Calculated properties

According to r²SCAN ΔSCF on r²SCAN+rVV10 geometries, a surface Ti atom (bonded to 5 N, and to O of the adsorbate; 0.1 Å below the adsorbate-free surface's top heavy atom; one of 2 alike) beside intact adsorbed acetylacetone (enol) on clean TiN(100) slab (adsorbate coverage of 0.86 per nm²) (remark: its lab check passed, but had no case like this; its calibration, in a metal, may not carry over) has a core-level Ti 2p3/2 binding energy (from the Fermi level, calibrated to one measured line) of 455.03 eV.
According to RPBE ΔSCF on r²SCAN+rVV10 geometries, a surface Ti atom (bonded to 8 Si, and to I and Hf of the adsorbate; level with the adsorbate-free surface's top heavy atom; one of 2 alike) beside intact adsorbed HfI4 on pristine C54 TiSi2(001) (adsorbate coverage of 0.64 per nm²) (remark: its lab check passed, but had no case like this; the thin slab distorts; the surface is metastable, as it has a lower form; its calibration, in a metal, may not carry over) has a core-level Ti 2p3/2 binding energy (from the Fermi level, calibrated to one measured line) of 453.89 eV.